DFT results

distorted form of the adsorbate-free c-TaN(100) surface, surface N atom (bonded to 3 Ta, and to Si of the adsorbate; 0.8 Å above the adsorbate-free surface's top heavy atom) beside reacted SiH3(NiPr2) (split into C6H16NSi (on N and Ta) and H (on Ta)), at a coverage of 0.65/nm²; r2SCAN on r2SCAN+rVV10 geometries (remark: the thin slab distorts; the surface is metastable, as it has a lower form; other products may be lower); Bader charge of N (ground state) -1.71 e; Bader charge of N (with the core hole, counting its charge) -1.44 e
gas-phase dissociative ionization e⁻ + [LiH]2 → LiH⁺ (as loosely held pieces) + LiH + 2 e⁻; CCSD(T)//ωB97X-D3(BJ) (remark: not checked against measurements); thermochemical threshold energy at 0 K 9.69 eV
fluorinated monoclinic ZrO2(-111), with 18.0 F per nm², reaction Zr* + 4 F* + 4 HCl(g) → Zr vacancy + ZrCl4(g) + 4 HF(g) at a top Zr atom (originally bonded to already come out onto the surface, 6.4 Å from its site, and has 6 F), in a rebuilt form of the surface, 1.33 nm² cell; RPBE//r2SCAN+rVV10 (remark: r2SCAN+rVV10 missed its lab check on which materials etch; the surface has many rebuilt forms, and lower ones may exist; the surface is metastable, as it has a lower form); overall reaction energy per atom removed 1.87 eV
gaseous TaI2⁻, triplet, anion of: tantalum diiodide; PBE0-D3(BJ)//ωB97X-D3(BJ) (remark: the singlet is spin-contaminated, so the true gap is probably about twice this; a ground state's spin is unsure); electronic energy of the singlet relative to the triplet 0.24 eV
Σ43 (761)[-111] symmetric tilt grain boundary in bcc Nb; r2SCAN meta-GGA (remark: not checked against measurements); work of separation 3.92 J/m²
H interstitial close to the Si(001)/Al2O3 interface, 1.5 Å into the amorphous Al2O3 from interface 2, the lower (001) face of Si against Al2O3, bonded to 1 O at charge +1, bonded to 1 Si at charge -1; HSE06 hybrid DFT (remark: one site in one model; shallow levels aren't counted; its depth differs with its charge); stable charge with the Fermi level at the VBM of Si 1 e; stable charge with the Fermi level at the CBM of Si -1 e
ScGe (Cmcm); RPBE + Boltzmann transport (remark: the same calculation in r2SCAN missed its lab check); phonon-limited resistivity at 295 K (along a) 65.6 μΩ cm; phonon-limited resistivity at 295 K (along b) 35.3 μΩ cm; phonon-limited resistivity at 295 K (along c) 11.9 μΩ cm; phonon-limited resistivity at 295 K (averaged over directions) 23.5 μΩ cm
ZnO (P63mc) with Cd on 2.78% of the Zn sites (1.2×10²¹ cm⁻³), periodic array of neutral dopants, at the undoped r2SCAN lattice; r2SCAN meta-GGA (remark: not checked against measurements); mean linear lattice strain if the cell were freed 0.292 %; lattice strain along c if the cell were freed 0.259 %; lattice strain perpendicular to c if the cell were freed 0.309 %; linear lattice strain per dopant density 2.48 Å³; calculated change in the band gap from the dopants' lattice strain alone -0.012 eV
3C-SiC (F-43m), Te on C's site, charge +1, 1 unpaired electron, no free-carrier scattering, 1e20 defects/cm³; HSE06 (partly with r2SCAN force constants) + T-matrix and Boltzmann transport (remark: the same calculation in r2SCAN missed its lab check on dopants that give free carriers; the defect's scattering is probably a little low; leaves out scattering by the defect's spin or reorientation); mean phonon-defect scattering rate (2 THz) 2.0 ns⁻¹; mean phonon-defect scattering rate (3 THz) 32 ns⁻¹; mean phonon-defect scattering rate (4 THz) 790 ns⁻¹; mean phonon-defect scattering rate (6 THz) 80 ns⁻¹; mean phonon-defect scattering rate (8 THz) 110 ns⁻¹; mean phonon-defect scattering rate (12 THz) 110 ns⁻¹
amorphous In-Zn-O with In:Zn = 5:1, In atom (neighbours O at 2.01, 2.04, 2.09 and 2.10 Å; nearest metal In at 3.16 Å; 2.5 Å from the defect) at interstitial H (charge +1; as a hydroxyl; nearest metals In at 2.5 Å, In at 2.7 Å, In at 2.8 Å, In at 2.8 Å and In at 2.9 Å); LAK on r2SCAN geometries (remark: such values missed their lab check, which had only other elements; a learned potential made the glass); quadrupole coupling C_Q of ¹¹⁵In -211 MHz; field-gradient asymmetry η 0.35
reaction cod* → cyclo[CH2CH2CHCHCH2CHCHCH]* + H* on Al-terminated θ-CuAl2(001), cod: 1,5-cyclooctadiene; optB88-vdW//rev-vdW-DF2 (remark: not checked against measurements); reaction energy (each species adsorbed separately) 0.10 eV
interstitial hydrogen in a stack of amorphous HfO2 sandwiched between Ru(0001) electrodes, N = 10.5×10¹³ cm⁻², 1.1 Å from the electrode's outermost plane at interface 1; HSE06 hybrid DFT (remark: one site in one model; run without spin; only its sign was checked against measurements); shift of the electron barrier (positive if the effective work function rises) 0.02 eV
zinc blende InP, Sn-on-P substitution (Sn(P)), charge state -1, free-carrier scattering neglected, defect concentration 1 × 10²⁰ cm⁻³; HSE06 (partly with r2SCAN force constants) + T-matrix and Boltzmann transport (remark: the same calculation in r2SCAN missed its lab check on dopants that give free carriers; the defect's scattering is probably a little low); lattice thermal conductivity at 300 K (free paths limited by boundaries to 20 nm) 3.85 W/(m K); lattice thermal conductivity at 300 K (free paths limited by boundaries to 100 nm) 8.59 W/(m K); lattice thermal conductivity at 300 K (free paths limited by boundaries to 1000 nm) 17.2 W/(m K)
reduced-density amorphous InGaZnO4 (ρ = 5.53 g cm⁻³), In atom (bonded to 5 O; to 6 O without the defect; 2.29 Å from the defect) at an O vacancy (charge 0; the missing O was bonded to 3 In; nearest metals In at 1.8 Å, In at 2.3 Å, In at 2.3 Å, Ga at 3.6 Å and Zn at 3.6 Å); HSE06 on r2SCAN geometries (remark: such values missed their lab check, which had only other elements; a learned potential made the glass); quadrupole coupling C_Q of ¹¹⁵In 175 MHz
[Si(C2H3O2)(OH)3](aq), tetrahedral, singlet, ligand bound by 1 carboxyl O; ligand, in any protonation state: acetate; ωB97M-V/SMD//B3LYP-D4 with 12 explicit outer waters; total intrinsic atomic orbital charge on the outer waters 0.14 e
amorphous In-Zn-O with In:Zn = 1:5, O atom (bonded to 3 In and 1 Zn at 2.10 to 2.35 Å), undefected host, quenched structure no. 1; HSE06 on r2SCAN geometries (remark: such values missed their lab check; a learned potential made the glass); quadrupole coupling C_Q of ¹⁷O 2.78 MHz
freestanding (011)-oriented HfO2 thin film 5 cation layers thick, cut from the ferroelectric orthorhombic Pca2_1 phase, polar c axis, bare surfaces; LDA on r2SCAN+rVV10 geometries (remark: not checked against measurements); energy of the crystal that it was cut from relative to the bulk monoclinic (P21/c) phase 48.6 meV per cation; vacuum level at the polarization's positive face minus that at its negative face -1.40 eV
gas-phase reaction Cu(hfac)2 + HF → CuF(hfac) + Hhfac, hfac: hexafluoroacetylacetonato; ωB97M-V//PBE0-D3(BJ) (remark: not checked against measurements); reaction enthalpy at 298 K 98.3 kJ/mol; Gibbs energy of reaction at 298 K and 1 bar 77 kJ/mol; Gibbs energy of reaction at 500 K and 1 bar 60 kJ/mol; Gibbs energy of reaction at 700 K and 1 bar 44 kJ/mol
amorphous In-Ga-Zn-O (In:Ga:Zn = 1:2:1), O atom (bonded to 4 In; 3.27 Å from the defect) at an O vacancy (charge 0; the missing O was bonded to 1 In, 2 Ga and 1 Zn; nearest metals Ga at 1.6 Å, In at 1.7 Å, Ga at 2.5 Å, Zn at 2.6 Å and In at 3.8 Å); LAK on r2SCAN geometries (remark: such values missed their lab check; a learned potential made the glass); quadrupole coupling C_Q of ¹⁷O -1.54 MHz
Cu (Fm-3m), Si_Cu–F_Cu defect pair, 108-site supercell, pair separation 1.80 Å, lattice-site separation 2.53 Å, 4 common host neighbors; RPBE on rescaled r2SCAN geometries (remark: the same calculation in r2SCAN missed its lab check on indium's pairs in Cu and Ag); binding energy (positive if they attract) 0.011 eV
non-crystalline In2O3, In atom (bonded to 5 O; 3.90 Å from the defect) at an O vacancy (charge +2; the missing O was bonded to 3 In; nearest metals In at 2.5 Å, In at 2.9 Å, In at 3.2 Å, In at 3.6 Å and In at 3.8 Å); r2SCAN meta-GGA (remark: such values missed their lab check, which had only other elements; a learned potential made the glass; includes a lasting rearrangement of the glass); quadrupole coupling C_Q of ¹¹⁵In -213 MHz; field-gradient asymmetry η 0.74
Al7InN8 (Cm), Be-on-In substitution (Be(In)), ordered alloy; r2SCAN meta-GGA; Bader charge of the Be atom (defect charge -1) 1.73 e
LiBi (P4/mmm), r2SCAN structure; LAK; product ρλ of resistivity and mean free path (constant mean free path, along a) 8.42 ×10⁻¹⁶ Ω m²; product ρλ of resistivity and mean free path (constant mean free path, along c) 16.4 ×10⁻¹⁶ Ω m²; product ρλ of resistivity and mean free path (constant mean free path, from the conductivity's mean over directions) 10.0 ×10⁻¹⁶ Ω m²
dried amorphous SiO2, with strained, exposed Si and 1.4 free OH per nm², O atom (in C2H4O; bonded to C, and to Si of the surface) of reacted MeCHO (inserted into a surface Si-O bond), coverage 0.69 per nm²; HSE06 ΔSCF on r2SCAN+rVV10 geometries (remark: not checked against measurements; one small patch, and a learned potential made the glass; the surface is metastable, as it has a lower form; other products may be lower); core-level O 1s binding-energy shift (relative to O bonded to C in gaseous MeCHO) -0.49 eV
the gas-phase dissociation TaCl3(NH2) → TaCl2(NH2) + Cl; r2SCAN-D4//ωB97X-D3(BJ) (remark: not checked against measurements; a ground state's spin is unsure); bond dissociation energy at 0 K 4.51 eV
Zr-substituted R3m InGaZnO4 (In-site fraction 6.25%, dopant density 7.7×10²⁰ cm⁻³), Ga/Zn layer-ordered crystal, periodic neutral dopants, pristine r2SCAN cell, no SOC; LAK on r2SCAN geometries (remark: not checked against measurements); number of free electrons per dopant 1
amorphous In-Ga-Zn-O (In:Ga:Zn = 1:3:2), Ga atom (bonded to 6 O at 1.99 to 2.20 Å), undefected host, quenched structure no. 5; HSE06 on r2SCAN geometries (remark: such values missed their lab check; a learned potential made the glass); quadrupole coupling C_Q of ⁷¹Ga 9.7 MHz
Σ83 (119)[1-10] symmetric tilt grain boundary in rock-salt MgO; DFT (PBEsol) (remark: not checked against measurements); work of separation 0.91 J/m²
polar orthorhombic (Pca21) HfO2 with Al on 6.25% of the cation sites, Sc on 6.25% of the cation sites and compensating vacancies on 3.12% of the O sites, stress-free, one quasi-random Hf28Al2Sc2O62 cell; r2SCAN+rVV10; volume per cation site 32.79 Å³; mean polar displacement of the anions from their fluorite sites 0.208 Å
gas-phase reaction TaCl4(NHiPr) → TaCl4(NH2) + propene; ωB97M-V//PBE0-D3(BJ) (remark: not checked against measurements); reaction enthalpy at 298 K 74.3 kJ/mol; Gibbs energy of reaction at 298 K and 1 bar 24 kJ/mol; Gibbs energy of reaction at 500 K and 1 bar -12 kJ/mol; Gibbs energy of reaction at 700 K and 1 bar -49 kJ/mol
reaction Mo((CH3)3CN)Cl* → MoCl* + (CH3)3CN* on Mo(110); harmonic transition-state theory on rev-vdW-DF2 (remark: this method missed its lab check on barriers; the saddle is mainly another motion than the bond's breaking); log10 of the forward rate constant in s⁻¹ (200 °C) 5.9; log10 of the forward rate constant in s⁻¹ (300 °C) 7.0; log10 of the forward rate constant in s⁻¹ (400 °C) 7.8; log10 of the backward rate constant in s⁻¹ (300 °C, per site at unit coverages) 6.1
Al-rich antiphase boundary on (1 1 1) with displacement vector 1/2[1 0 0] in fluorite PtAl2; LAK + Landauer transport (remark: the same calculation in r2SCAN missed its lab check on pure metals' clean boundaries); specific resistance 0.579 fΩ m²; mean electron reflection probability 35.0 %; Landauer conductance per area 0.6042 ×10¹⁵ S/m²